First-principles data

formula; case; method; remark; result
inward diffusion of F at the Ir(111) surface; the most weakly bound atom of an adsorbed layer of 10.3 F atoms/nm² (6 per cell), with the others left on the surface, from its most stable site on the surface to that 2.15 to 4.3 Å deep; r2SCAN+rVV10 on rescaled rev-vdW-DF2 geometries; "not checked against measurements; the saddle leads to a state with a displaced host atom"; overall ΔE‡ (no ZPE correction) 6.26 eV
1T-HfS2; Rh incorporated on the Hf sublattice; r2SCAN+rVV10 with HSE06 band edges; a further charge may be stable; "max. stable charge state q 0.00 e; lowest stable net charge -1 e"
reaction Rh(EtCp)* + O* → Rh(cyclo[C(CHCH3)CHCHCHCH])* + OH* on Rh(100); -; harmonic transition-state theory on rev-vdW-DF2; "this method missed its lab check on barriers; the barrier may be too low, as DFT didn't follow the whole path"; "log₁₀(k1/s⁻¹), forward step, per site with θ = 1 for each adsorbed reactant, T = 200 °C 4.1; log₁₀(k1/s⁻¹), forward step, per site with θ = 1 for each adsorbed reactant, T = 300 °C 5.6; log₁₀(k1/s⁻¹), forward step, per site with θ = 1 for each adsorbed reactant, T = 400 °C 6.6"
Si(NH2)3-NH2 + H2O reaction in aqueous solution (Si–N cleavage, silicon nitride cluster model); 1 further explicit water, in pure water, associative path; r2SCAN-D4/SMD//B3LYP-D4; this method missed its lab check; "relative Gibbs energy of the pre-reactive complex (25 °C, separated reactants as zero) 5.9 kJ mol⁻¹; G_rel of the 1st TS (Si–O formation with 2-fold H transfer, 25 °C, separated reactants as reference) 75.8 kJ mol⁻¹; ΔG(INT) vs. separated reactants (adduct, 25 °C) -4.7 kJ mol⁻¹; Gibbs energy ΔG of the post-reactive complex relative to the reactants at infinite separation (25 °C) -49.3 kJ mol⁻¹"
a-InGaZnO (In:Ga:Zn = 2:3:1); "O atom (bonded to 2 In and 1 Ga; to 2 In and 2 Ga without the defect; 2.13 Å from the defect) at an O vacancy holding one H (charge +1; as H on metal; the missing O was bonded to 1 In, 1 Ga and 2 Zn; nearest metals Zn at 1.9 Å, Zn at 2.0 Å, Ga at 2.1 Å, In at 2.4 Å and In at 3.3 Å)"; r2SCAN; "not checked against measurements; a learned potential made the glass; without the cell's charged background, about 0.2 eV higher per unit of positive charge; with the core hole its sign may differ"; "initial-state O 1s core-level binding energy shift relative to the O average in the defect-free film 0.07 eV; O 1s binding energy shift without final-state effects, relative to the same atom in the absence of the defect -0.23 eV"
O_i point defect near the interface of a-HfO2 on a-In3GaZn2O8; interface 2, 0.8 Å inside the a-HfO2, the 0 charge state binding to 3 Hf and 1 Zn, the -2 state to 3 Hf and 1 Zn; HSE06; one site in one model; "total spin magnetization in charge state 0 0.00 μB; closest-neighbor bond length of the O atom, to Zn, charge state 0 1.975 Å; IAO charge on the oxygen atom (q = 0) -0.93 e"
amorphous Zr41Si11N48 with one added Pd atom; seeded in the largest open-volume sites and relaxed, site-averaged; RPBE on r2SCAN geometries; "not checked against measurements; a learned potential made the glass"; insertion energy relative to bulk Pd -0.01 eV
reactant complex of the gas-phase abstraction Al(CH3CH(CH3)O)(CH3)2 + H → Al(CH3C(CH3)O)(CH3)2 + H2; doublet spin state; ωB97X-D3(BJ); -; "C-H bond length (bond that breaks during the reaction) 1.11 Å; C-H Mayer bond order (bond broken by the reaction) 0.92; internuclear distance R(H–H) of the bond created by the reaction 2.82 Å; Mayer bond index for the H-H bond formed by the reaction 0.00"